1. LiAcSbH (P3m1), neutral point defect V$_{\mathrm{Ac}}$, 32-atom host supercell, chemical potentials taken from the elemental phases: LDA (remark: doubtful: it includes the strain energy of another functional's geometry) formation energy E$_f$ 6.8 eV